Calculated properties

| Formula | Space group | Functional | O 2p PDOS per atom integrated over occupied states | Band center ε_2p − E_VBM of occupied O states [eV] |
|---|---|---|---|---|
| Bi2ZnO5 (bismuth zinc oxide) | Pbca | r²SCAN | 5.0 | -2.58 |